[DFT-HSE06] AgGaS2 (P3m1): theoretical minimum direct band gap = 2.123 eV, Voigt–Reuss–Hill shear modulus = 16.09 GPa, Hill-averaged Young's modulus = 45.20 GPa, elastic stiffness constant C11 = 100.1 GPa, elastic stiffness constant C12 = 74.36 GPa, elastic stiffness constant C13 = 47.80 GPa [observed: AgGaS2 (I-42d): band gap = 2.73 eV, shear modulus = 19 GPa, Young's modulus = 52 GPa]
[DFT (LDA)] NaLi2IrH6 (No. 164): theoretical minimum direct band gap = 3.263 eV
[HSE06+D3(BJ)] C6H9FO4 (No. 19), external pressure of 2 GPa: theoretical minimum direct band gap = 5.974 eV
[HSE06+D3(BJ)] Zr5S4Se6 (No. 12): theoretical minimum direct band gap = 1.318 eV
[rMS-RPBEl] Ba2BiPO6 (No. 225): theoretical minimum direct band gap = 2.917 eV
[DFT-HSE06] In2Ga4AlSb7 (No. 160): theoretical minimum direct band gap = 0.478 eV
[GW (G0W0@PBEsol)] C4H4O2 (No. 4), biaxially strained by +2% in the (001) plane: theoretical minimum direct band gap = 6.879 eV
[HSE06+D3] C2H7NS (Cc), at 3 GPa: theoretical minimum direct band gap = 5.283 eV, directional harmonic mean hole mass ⟨1/mh*⟩⁻¹ = 1.089 m_e
[GW (G0W0@r2SCAN)] C6H3Cl3 (No. 15), biaxially strained by -2.4% in the (001) plane: theoretical minimum direct band gap = 6.383 eV
[DFT-r2SCAN] CaAs (No. 189), uniaxial [0001] strain of +0.5% (remark: doubtful: the gap is so narrow that the bands may be crossed or inverted): theoretical minimum direct band gap = 1.161 eV
[MS2] Ga2Se2Te (I41md): theoretical minimum direct band gap = 2.167 eV
[DFT-r2SCAN] In4GaAlN6 (P3), +1.5% shear strain between [11-20] and [1-100]: theoretical minimum direct band gap = 0.764 eV